Computed values

When the (100) surface of BaRuP (space group P4/nmm) (6.0 Å film) is calculated with HSE06, the WF is 2.90 eV.

When NaZrS2(11-20) surface (space group R-3m) (thickness t = 7.2 Å) is calculated with r²SCAN, the WF is 3.51 eV.

We ran HSE06 on Au2Pd3Sn2(001) surface (space group C2/m) (thickness t = 6.5 Å) and found that its WF is 4.43 eV.

When CaNi2Ga2(100) surface (space group I4/mmm) (thickness t = 8.1 Å) is calculated with rMS-RPBEl, the WF is 3.72 eV.

When Nb6Mo5Al(001) surface (space group Immm) (thickness t = 20.3 Å) is calculated with optPBE-vdW, the WF is 4.87 eV.

We ran PBEsol on Au4Ag4Sn(110) surface (space group I4/mmm) (thickness t = 18.9 Å) and found that its WF is 4.65 eV.

When the (10-10) surface of Y3AuAl3Si2 (space group P-62m) (17.9 Å film) is calculated with HSE06, the WF is 2.78 eV.

We ran PBEsol+SOC on the (111) surface of CrRh3 (space group Pm-3m) (4.3 Å film) and found that its WF is 5.03 eV.

We ran HSE06 on the (110) surface of NbPt2 (space group I4/mmm) (7.2 Å film) and found that its WF is 4.81 eV.

We ran HSE06 on IrCo2Pt(11-20) surface (space group R-3m) (thickness t = 6.6 Å) (remark: doubtful) and found that its WF is 4.52 eV.

We ran PBEsol on a thin (100)-oriented layer of CaRuSn (ca. 9 Å thick, in the ordered crystal's own setting, outermost Ca sites occupied by Cd) (remark: doubtful: a label or description may not fit the structure that was computed) and found that its WF is 4.33 eV.

We ran HSE06 on Pt5Ni(010) surface (space group Cmmm) (thickness t = 5.8 Å) and found that its WF is 5.61 eV.

We ran PBEsol on Tb2Co2Al(100) surface (space group Immm) (thickness t = 8.1 Å) and found that its WF is 3.39 eV.

We ran SG4 on an atomically thin sheet of NbW4S8Se2 (space group Cm) (2L) and found that its WF is 5.49 eV.

We ran PBEsol on the (10-10) surface of Ti2CSb (space group P63/mmc) (11.1 Å film) (remark: doubtful: the cell isn't fully relaxed) and found that its WF is 3.39 eV.

When the (010) surface of Sr3In4Al2 (space group C2/m) (9.7 Å film) is calculated with vdW-DF, the WF is 3.11 eV.

We ran PBEsol on Pd6CuAs(100) surface (space group I4/mmm) (thickness t = 8.1 Å) and found that its WF is 5.03 eV.

When Ir6Zn5Ge(010) surface (space group Cmmm) (thickness t = 12.7 Å) is calculated with HSEsol, the WF is 5.00 eV.

We ran LDA on the (110) surface of WGeAs (space group C2/m) (12.1 Å film) and found that its WF is 5.11 eV.

We ran PBEsol on the (100) surface of La2Pt2In (space group P4/mbm) (11.8 Å film) and found that its WF is 2.78 eV.

We ran r2SCAN+rVV10 on Ta2NbWRu2(100) surface (space group Cmmm) (thickness t = 8.9 Å) and found that its WF is 4.72 eV.

When a (110) film of Li2CdSb (about 7 Å thick, with Tl for the outermost Cd) is calculated with MS-B86bl (remark: doubtful: the k-mesh, or the interpolation on it, may be too coarse), the WF is 3.58 eV.

When Ti5Ni3(110) surface (space group P4/mmm) (thickness t = 4.2 Å) is calculated with PBEsol, the WF is 3.95 eV.

When Ta2CN(110) surface (space group Cmc21) (thickness t = 8.2 Å) is calculated with HSE06, the WF is 2.89 eV.

We ran PBEsol on Mg3Ga(0001) surface (space group R-3m) (thickness t = 9.9 Å) (remark: doubtful: the k-mesh, or the interpolation on it, may be too coarse) and found that its WF is 3.72 eV.

We ran v2-sregTM on the (100) surface of Y2HfGa2 (space group P4/mbm) (14.5 Å film) and found that its WF is 3.29 eV.

We ran PBEsol on NbPdZn2(110) surface (space group P4/mmm) (thickness t = 8.1 Å) and found that its WF is 4.47 eV.

We ran HSE12 on a (100) film of TaRu2Ge (about 8 Å thick (on the ordered crystal's own axes), with Fe for the outermost Ru) (remark: doubtful) and found that its WF is 4.32 eV.

We ran HISS on the (11-20) surface of HfTiPd4Al2 (space group P-6m2) (6.3 Å film) and found that its WF is 4.38 eV.

We ran r²SCAN on a (010) film of TaWMo2 (about 9 Å thick (on the ordered crystal's own axes)) and found that its WF is 4.71 eV.

We ran r²SCAN on V2Mn3CoSi2(11-20) surface (space group R3m) (thickness t = 7.9 Å) (remark: doubtful) and found that its WF is 4.79 eV.

When TaRu2Fe(110) surface (space group Fm-3m) (thickness t = 8.6 Å) is calculated with r²SCAN, the WF is 4.70 eV.